Simulation summary

Crystal & Symmetry & Functional & Gap slope with pressure [meV/GPa] & Calculated gap slope with log volume [eV] & Calculated least direct gap slope with log volume [eV] & Hydrostatic bulk modulus [GPa] \\
\hline
Ga2Se2S & Cc & r²SCAN & 53.1 & -1.86 & -1.86 & 35.0 \\